| crystal | symmetry | method | net spin moment [μB per atom] |
|---|---|---|---|
| barium calcium titanium oxide (Ba$_3$CaTi$_4$O$_{12}$) | Amm2 | r2SCAN meta-GGA | 0.00 |